First-principles data

| Formula | Space group | Method | Remark | Result |
|---|---|---|---|---|
| CdZnSr<sub>4</sub>Ge<sub>4</sub>O<sub>2</sub>S<sub>12</sub> | P-4, tetragonal | DFT-HSE06 | - | isotropic shear modulus μ (Hill approximation) 20.81 GPa; Hill-averaged Young's modulus 54.00 GPa; ΔH<sub>mix</sub> relative to Sr<sub>2</sub>ZnGe<sub>2</sub>OS<sub>6</sub> (P-421m) and Sr<sub>2</sub>CdGe<sub>2</sub>OS<sub>6</sub> (P-421m) 0.991 meV/atom; VRH Poisson's ratio 0.298; longitudinal wave speed c<sub>L</sub> in a polycrystal 4.488 km s⁻¹; transverse wave speed c<sub>T</sub> in a polycrystalline solid 2.408 km s⁻¹ |
| Cu<sub>12</sub>AgNiGe<sub>2</sub> | Imm2, orthorhombic | SevenNet-l3i5 (machine-learned potential) | - | isotropic shear modulus μ (Hill approximation) 35.59 GPa; Hill-averaged Young's modulus 98.69 GPa; highest zone-center phonon frequency of the computed cell 241.7 cm^-1; ΔH<sub>mix</sub> relative to AgCu<sub>6</sub>Ge (P-6m2) and NiCu<sub>6</sub>Ge (P-6m2) -0.055 meV/atom; VRH Poisson's ratio 0.387; longitudinal wave speed c<sub>L</sub> in a polycrystal 4.653 km s⁻¹ |
| TiCdInCl<sub>6</sub> | P312, trigonal | PET-OMat-S (machine-learned potential) | - | isotropic shear modulus μ (Hill approximation) 5.39 GPa; Hill-averaged Young's modulus 14.57 GPa; elastic stiffness c11 34.74 GPa; elastic stiffness c12 21.08 GPa; elastic stiffness c13 11.42 GPa; elastic stiffness c33 14.32 GPa |
| AlScY<sub>4</sub>O<sub>9</sub> | P2<sub>1</sub>/c, monoclinic | DFT-r2SCAN | - | isotropic shear modulus μ (Hill approximation) 58.88 GPa; Hill-averaged Young's modulus 153.0 GPa; highest zone-center phonon frequency of the computed cell 838.0 cm^-1; ΔH<sub>mix</sub> relative to Y<sub>4</sub>Al<sub>2</sub>O<sub>9</sub> (P21/c) and Y<sub>4</sub>Sc<sub>2</sub>O<sub>9</sub> (P21/c) 19.23 meV/atom; VRH Poisson's ratio 0.299; longitudinal wave speed c<sub>L</sub> in a polycrystal 6.777 km s⁻¹ |
| Mn<sub>8</sub>CrVTi<sub>6</sub> | I4/mmm, tetragonal | DFT-r2SCAN | - | isotropic shear modulus μ (Hill approximation) 87.27 GPa; Hill-averaged Young's modulus 230.2 GPa; highest zone-center phonon frequency of the computed cell 367.8 cm^-1; ΔH<sub>mix</sub> relative to Ti<sub>3</sub>VMn<sub>4</sub> (P4/mmm) and Ti<sub>3</sub>CrMn<sub>4</sub> (P4/mmm) 61.02 meV/atom; VRH Poisson's ratio 0.319; longitudinal wave speed c<sub>L</sub> in a polycrystal 6.906 km s⁻¹ |
| Al<sub>2</sub>AgCuCo | Cmcm, orthorhombic | EAM (force field) | - | isotropic shear modulus μ (Hill approximation) 38.33 GPa; Hill-averaged Young's modulus 103.7 GPa; highest zone-center phonon frequency of the computed cell 293.6 cm^-1; ΔH<sub>mix</sub> relative to CoCu<sub>2</sub>Al<sub>2</sub> (I4/mmm) and CoAg<sub>2</sub>Al<sub>2</sub> (I4/mmm) 11.56 meV/atom; VRH Poisson's ratio 0.352; longitudinal wave speed c<sub>L</sub> in a polycrystal 5.130 km s⁻¹ |
| Ga<sub>3</sub>Al<sub>3</sub>S<sub>6</sub>TeSe<sub>2</sub> | Cm, monoclinic | PET-OMat-S (machine-learned potential) | - | isotropic shear modulus μ (Hill approximation) 21.28 GPa; Hill-averaged Young's modulus 51.16 GPa; highest zone-center phonon frequency of the computed cell 413.5 cm^-1; ΔH<sub>mix</sub> relative to AlGaS<sub>2</sub>Se (Cm) and AlGaS<sub>2</sub>Te (Cm) 2.1 meV/atom; VRH Poisson's ratio 0.202; longitudinal wave speed c<sub>L</sub> in a polycrystal 4.041 km s⁻¹ |
| Al<sub>3</sub>CuAg<sub>3</sub> | I4mm, tetragonal | MACE-MPA-0 (machine-learned potential) | doubtful: it relaxed to a cell whose proportions differ from the given one's by over 8% | isotropic shear modulus μ (Hill approximation) 18.06 GPa; Hill-averaged Young's modulus 50.59 GPa; elastic stiffness c11 112.7 GPa; elastic stiffness c12 64.76 GPa; elastic stiffness c13 78.88 GPa; elastic stiffness c33 93.52 GPa |
| SiSO | I2<sub>1</sub>2<sub>1</sub>2<sub>1</sub>, orthorhombic | MACE-MPA-0 (machine-learned potential) | - | isotropic shear modulus μ (Hill approximation) 14.88 GPa; Hill-averaged Young's modulus 38.94 GPa; VRH Poisson's ratio 0.308; longitudinal wave speed c<sub>L</sub> in a polycrystal 4.866 km s⁻¹; transverse wave speed c<sub>T</sub> in a polycrystalline solid 2.561 km s⁻¹; elastic Debye temperature θ<sub>D</sub> 321.9 K |
| Ca<sub>4</sub>H<sub>3</sub>F<sub>5</sub> | Pm, monoclinic | SevenNet-l3i5+D3(BJ) (machine-learned potential) | - | isotropic shear modulus μ (Hill approximation) 26.77 GPa; Hill-averaged Young's modulus 71.68 GPa; highest zone-center phonon frequency of the computed cell 1298 cm^-1; ΔH<sub>mix</sub> relative to CaF<sub>2</sub> (Pnma) and CaH<sub>2</sub> (Pnma) 16.47 meV/atom; VRH Poisson's ratio 0.339; longitudinal wave speed c<sub>L</sub> in a polycrystal 6.068 km s⁻¹ |
| AlGa<sub>2</sub>PAs<sub>2</sub> | Imm2, orthorhombic | PET-OMat-S (machine-learned potential) | - | isotropic shear modulus μ (Hill approximation) 41.28 GPa; Hill-averaged Young's modulus 102.7 GPa; VRH Poisson's ratio 0.244; Vickers hardness H<sub>V</sub> from an empirical formula 6.234 GPa; longitudinal wave speed c<sub>L</sub> in a polycrystal 5.365 km s⁻¹; transverse wave speed c<sub>T</sub> in a polycrystalline solid 3.123 km s⁻¹ |
| Ru<sub>2</sub>Nb<sub>2</sub>CN | Imma, orthorhombic | PET-OMat-S (machine-learned potential) | - | isotropic shear modulus μ (Hill approximation) 131.1 GPa; Hill-averaged Young's modulus 339.1 GPa; highest zone-center phonon frequency of the computed cell 656.4 cm^-1; ΔH<sub>mix</sub> relative to NbRuN (P4/nmm) and NbRuC (P4/nmm) 9.031 meV/atom; VRH Poisson's ratio 0.293; longitudinal wave speed c<sub>L</sub> in a polycrystal 6.954 km s⁻¹ |
| Ca<sub>3</sub>PBrCl<sub>2</sub> | P4/mmm, tetragonal | vdW-DF2 | - | isotropic shear modulus μ (Hill approximation) 26.23 GPa; Hill-averaged Young's modulus 64.60 GPa; highest zone-center phonon frequency of the computed cell 264.3 cm^-1; ΔH<sub>mix</sub> relative to Ca<sub>3</sub>PBr<sub>3</sub> (Pm-3m) and Ca<sub>3</sub>PCl<sub>3</sub> (Pm-3m) 4.168 meV/atom; VRH Poisson's ratio 0.232; longitudinal wave speed c<sub>L</sub> in a polycrystal 5.466 km s⁻¹ |
| Au2Cu3 | Immm | MACE-MPA-0 (machine-learned potential) | - | isotropic shear modulus μ (Hill approximation) 32.73 GPa; Hill-averaged Young's modulus 90.41 GPa; VRH Poisson's ratio 0.381; longitudinal wave speed c<sub>L</sub> in a polycrystal 3.582 km s⁻¹; transverse wave speed c<sub>T</sub> in a polycrystalline solid 1.569 km s⁻¹; elastic Debye temperature θ<sub>D</sub> 215.8 K |
| Al<sub>6</sub>NiTi | C2/m, monoclinic | PET-OMat-S (machine-learned potential) | - | isotropic shear modulus μ (Hill approximation) 49.30 GPa; Hill-averaged Young's modulus 127.8 GPa; VRH Poisson's ratio 0.296; longitudinal wave speed c<sub>L</sub> in a polycrystal 6.777 km s⁻¹; transverse wave speed c<sub>T</sub> in a polycrystalline solid 3.648 km s⁻¹; elastic Debye temperature θ<sub>D</sub> 491.2 K |
| Pt<sub>6</sub>MnMg<sub>5</sub> | Immm, orthorhombic | PET-OMat-S (machine-learned potential) | - | isotropic shear modulus μ (Hill approximation) 61.41 GPa; Hill-averaged Young's modulus 158.8 GPa; VRH Poisson's ratio 0.293; longitudinal wave speed c<sub>L</sub> in a polycrystal 4.206 km s⁻¹; transverse wave speed c<sub>T</sub> in a polycrystalline solid 2.275 km s⁻¹; elastic Debye temperature θ<sub>D</sub> 301.8 K |
| Ga<sub>2</sub>CaSr<sub>2</sub>P<sub>4</sub> | P1, triclinic | MACE-MPA-0+D3(BJ) (machine-learned potential) | - | isotropic shear modulus μ (Hill approximation) 30.32 GPa; Hill-averaged Young's modulus 77.44 GPa; highest zone-center phonon frequency of the computed cell 349.3 cm^-1; ΔH<sub>mix</sub> relative to Sr<sub>3</sub>Ga<sub>2</sub>P<sub>4</sub> (C2/c) and Ca<sub>3</sub>Ga<sub>2</sub>P<sub>4</sub> (C2/c) 1.659 meV/atom; VRH Poisson's ratio 0.277; longitudinal wave speed c<sub>L</sub> in a polycrystal 5.100 km s⁻¹ |
| ScLuO<sub>3</sub> | P6<sub>3</sub>/mmc, hexagonal | SevenNet-l3i5+D3(BJ) (machine-learned potential) | - | isotropic shear modulus μ (Hill approximation) 70.07 GPa; Hill-averaged Young's modulus 184.0 GPa; elastic stiffness c11 267.3 GPa; elastic stiffness c12 141.3 GPa; elastic stiffness c13 112.4 GPa; elastic stiffness c33 221.8 GPa |
| Ba<sub>2</sub>CP<sub>2</sub>Br<sub>2</sub> | C2/m, monoclinic | DFT-r2SCAN | - | isotropic shear modulus μ (Hill approximation) 8.41 GPa; Hill-averaged Young's modulus 22.88 GPa; VRH Poisson's ratio 0.360; longitudinal wave speed c<sub>L</sub> in a polycrystal 3.266 km s⁻¹; transverse wave speed c<sub>T</sub> in a polycrystalline solid 1.528 km s⁻¹; elastic Debye temperature θ<sub>D</sub> 158.9 K |
| Au<sub>2</sub>W<sub>5</sub>Ta | P-4m2, tetragonal | PET-OMAD-S (machine-learned potential) | - | isotropic shear modulus μ (Hill approximation) 70.13 GPa; Hill-averaged Young's modulus 193.1 GPa; highest zone-center phonon frequency of the computed cell 237.6 cm^-1; ΔH<sub>mix</sub> relative to W<sub>3</sub>Au (Pm-3n) and Ta<sub>3</sub>Au (Pm-3n) -5.529 meV/atom; VRH Poisson's ratio 0.377; longitudinal wave speed c<sub>L</sub> in a polycrystal 4.284 km s⁻¹ |
| Mg2Y3In | P4/mmm | PET-OMAD-S (machine-learned potential) | - | isotropic shear modulus μ (Hill approximation) 20.50 GPa; Hill-averaged Young's modulus 53.58 GPa; elastic stiffness c11 54.66 GPa; elastic stiffness c12 43.17 GPa; elastic stiffness c13 41.27 GPa; elastic stiffness c33 54.91 GPa |
| AlIn<sub>3</sub>P<sub>2</sub>Sb<sub>2</sub> | Cmm2, orthorhombic | DFT-PBEsol | - | isotropic shear modulus μ (Hill approximation) 26.39 GPa; Hill-averaged Young's modulus 68.32 GPa; highest zone-center phonon frequency of the computed cell 364.6 cm^-1; VRH Poisson's ratio 0.294; Vickers hardness H<sub>V</sub> from an empirical formula 3.985 GPa; longitudinal wave speed c<sub>L</sub> in a polycrystal 4.273 km s⁻¹ |
| Pb3SSe2 | C2/m | MACE-MPA-0 (machine-learned potential) | - | isotropic shear modulus μ (Hill approximation) 22.41 GPa; Hill-averaged Young's modulus 57.70 GPa; VRH Poisson's ratio 0.287; longitudinal wave speed c<sub>L</sub> in a polycrystal 3.126 km s⁻¹; transverse wave speed c<sub>T</sub> in a polycrystalline solid 1.708 km s⁻¹; elastic Debye temperature θ<sub>D</sub> 184.1 K |
| BiSbIn6S12 | Pm | PET-OMAD-S (machine-learned potential) | - | isotropic shear modulus μ (Hill approximation) 18.19 GPa; Hill-averaged Young's modulus 45.51 GPa; highest zone-center phonon frequency of the computed cell 337.6 cm^-1; ΔH<sub>mix</sub> relative to BiIn<sub>3</sub>S<sub>6</sub> (P21/m) and SbIn<sub>3</sub>S<sub>6</sub> (P21/m) -0.147 meV/atom; VRH Poisson's ratio 0.251; longitudinal wave speed c<sub>L</sub> in a polycrystal 3.274 km s⁻¹ |
| Ga<sub>2</sub>Al<sub>4</sub>Zn<sub>2</sub>Fe | Amm2, orthorhombic | PET-OMat-S (machine-learned potential) | - | isotropic shear modulus μ (Hill approximation) 20.99 GPa; Hill-averaged Young's modulus 57.83 GPa; highest zone-center phonon frequency of the computed cell 297.6 cm^-1; VRH Poisson's ratio 0.378; longitudinal wave speed c<sub>L</sub> in a polycrystal 4.542 km s⁻¹; transverse wave speed c<sub>T</sub> in a polycrystalline solid 2.013 km s⁻¹ |
| Sn3Bi6SbAs2 | C2/m | MACE-MPA-0 (machine-learned potential) | - | isotropic shear modulus μ (Hill approximation) 16.98 GPa; Hill-averaged Young's modulus 45.38 GPa; highest zone-center phonon frequency of the computed cell 114.3 cm^-1; VRH Poisson's ratio 0.336; longitudinal wave speed c<sub>L</sub> in a polycrystal 2.833 km s⁻¹; transverse wave speed c<sub>T</sub> in a polycrystalline solid 1.408 km s⁻¹ |
| NiPd<sub>3</sub>PtFe<sub>5</sub> | P4mm, tetragonal | PET-OMat-S (machine-learned potential) | - | isotropic shear modulus μ (Hill approximation) 79.86 GPa; Hill-averaged Young's modulus 194.9 GPa; elastic stiffness c11 247.3 GPa; elastic stiffness c12 1.44 GPa; elastic stiffness c13 85.56 GPa; elastic stiffness c33 212.4 GPa |
| Pd<sub>8</sub>Ta | I4/mmm, tetragonal | PET-MAD-S 1.6 (machine-learned potential) | - | isotropic shear modulus μ (Hill approximation) 61.35 GPa; Hill-averaged Young's modulus 164.1 GPa; elastic stiffness c11 271.0 GPa; elastic stiffness c12 89.62 GPa; elastic stiffness c13 142.1 GPa; elastic stiffness c33 223.0 GPa |
| Pb5SnSeS5 | Pm | PET-OMat-S (machine-learned potential) | - | isotropic shear modulus μ (Hill approximation) 22.04 GPa; Hill-averaged Young's modulus 56.51 GPa; highest zone-center phonon frequency of the computed cell 220.2 cm^-1; ΔH<sub>mix</sub> relative to Pb<sub>5</sub>SnS<sub>6</sub> (P2/m) and Pb<sub>5</sub>SnSe<sub>6</sub> (P2/m) 2.117 meV/atom; VRH Poisson's ratio 0.282; longitudinal wave speed c<sub>L</sub> in a polycrystal 3.208 km s⁻¹ |
| Sc2FeCo3 | P63/mmc | DFT-r2SCAN | doubtful | isotropic shear modulus μ (Hill approximation) 36.02 GPa; Hill-averaged Young's modulus 99.20 GPa; elastic stiffness c11 184.2 GPa; elastic stiffness c12 137.0 GPa; elastic stiffness c13 82.64 GPa; elastic stiffness c33 237.5 GPa |
| ZrPd5Ag2 | I4/mmm | EAM (force field) | - | isotropic shear modulus μ (Hill approximation) 30.83 GPa; Hill-averaged Young's modulus 85.79 GPa; elastic stiffness c11 150.7 GPa; elastic stiffness c12 122.9 GPa; elastic stiffness c13 121.6 GPa; elastic stiffness c33 150.9 GPa |
| WS<sub>3</sub> | Pm-3m, cubic | DFT-PBEsol | - | isotropic shear modulus μ (Hill approximation) 43.30 GPa; Hill-averaged Young's modulus 113.9 GPa; elastic stiffness c11 238.4 GPa; elastic stiffness c12 35.14 GPa; elastic stiffness c44 22.38 GPa; VRH Poisson's ratio 0.316 |